Compound & Space group & Functional & Result & experiment \\
\hline
RbCuF$_{4}$ & P4/mbm & DFT-r2SCAN & density 4.33 g/cm³; cohesive energy 3.56 eV/atom & - \\
Ni(OH)$_{2}$ & P-3m1 & DFT-PBE & density 3.76 g/cm³; E$_{compound}$ − E$_{competing}$ phases 133 meV/atom; cohesive energy 3.94 eV/atom & density 3850 kg/m³ (β) \\
PbSnBr$_{4}$ & Pmn2$_{1}$ & optB86b-vdW & density 5.92 g/cm³; E$_{compound}$ − E$_{competing}$ phases 4 meV/atom & - \\
half-Heusler LiZnAs & F-43m & r2SCAN+rVV10 & density 4.81 g/cm³; E$_{compound}$ − E$_{competing}$ phases -123 meV/atom; cohesive energy 2.73 eV/atom & density 4.58 g/cm³ (zincblende) \\
K2MnIrO6 & Fm-3m & DFT-PBE & density 6.01 g/cm³; cohesive energy 4.36 eV/atom; total density of states (TDOS) at E$_{F}$ 0.39 per eV per atom & - \\
LiVO$_{3}$ & C2/c & DFT-PBE & density 2.86 g/cm³; E$_{compound}$ − E$_{competing}$ phases 30 meV/atom; cohesive energy 5.63 eV/atom & density 3.005 g/cm³ (single crystal, Archimedes) \\
CsIn$_{2}$VS$_{4}$ & I-42m & DFT-PBE & density 3.74 g/cm³; E$_{compound}$ − E$_{competing}$ phases 122 meV/atom; cohesive energy 3.63 eV/atom & - \\
Cs$_{2}$FeScO$_{4}$ & C2 & r2SCAN+U & density 4.56 g/cm³; E$_{compound}$ − E$_{competing}$ phases 9 meV/atom & - \\